Calculated properties

## Gd2Ge2O7 [#1]
r²SCAN results
electron effective mass at 28° from the b axis: 0.56 m_e
electron effective mass at 28° from the normal to the bc plane: 0.57 m_e
effective electron mass along c*: 1.1 m_e

## BiCmI6 [C2]
r2SCAN+rVV10 results
electron effective mass me* at 4° from a: 18 m_e
effective electron mass in the b direction: 21 m_e

## F9HgPd2Rb3 [#164]
r²SCAN results
in-plane (ab) electron effective mass: 1.1 m_e
electron effective mass along c: 1.5 m_e

## O6Rb3RuSr2 [#12]
r²SCAN results
electron effective mass along the a axis: 2.8 m_e

## GdO6RhSr3 [#167]
r²SCAN results
in-plane (ab) electron effective mass: 6.0 m_e
electron effective mass along c: 3.6 m_e

## CsOH·3H2O [#14]
r2SCAN+rVV10 results
conduction-band effective mass at 9° from the normal to the (001) plane: 0.44 m_e
effective mass of electrons in the plane perpendicular to that direction: 0.48 m_e

## BiBr6CaK [#163]
r2SCAN+rVV10 results
in-plane (ab) electron effective mass: 5.0 m_e
electron effective mass along c: 18 m_e

## CuMnRbTe2 [#119]
r2SCAN+rVV10 results
in-plane (ab) electron effective mass: 0.75 m_e
electron effective mass along c: 10 m_e

## C6H12N2O4Pd [#2]
r2SCAN+rVV10 results
electron effective mass along c: 5.7 m_e
electron effective mass me* at 26° from a: 20 m_e

## C10H12I4N2Pb [#14]
r2SCAN+rVV10 results
electron effective mass along c: 0.33 m_e
effective electron mass in the b direction: 0.34 m_e

## Bi2O6SrTe [#146]
r²SCAN results
in-plane (ab) electron effective mass: 0.84 m_e
electron effective mass along c: 7.9 m_e

## Br2OSn2 [#12]
r2SCAN+rVV10 results
effective electron mass in the b direction: 0.16 m_e
electron effective mass me* at 3° from a: 1.2 m_e
conduction-band effective mass at 3° from the normal to the (001) plane: 6.3 m_e

## AgRbTe [#51]
r2SCAN+rVV10 results
electron effective mass along the a axis: 0.21 m_e
effective electron mass in the b direction: 0.91 m_e
electron effective mass along c: 1.0 m_e

## Mn2O4SeSr2 [#62]
r²SCAN results
electron effective mass along the a axis: 1.3 m_e
effective electron mass in the b direction: 5.1 m_e
electron effective mass along c: 10 m_e

## Na2S2O6 [P-31m]
r²SCAN results
in-plane (ab) electron effective mass: 0.96 m_e
electron effective mass along c: 0.54 m_e

## MnO6Pd2 [#58]
r²SCAN results
electron effective mass along the a axis: 0.51 m_e
effective electron mass in the b direction: 0.67 m_e
electron effective mass along c: 1.4 m_e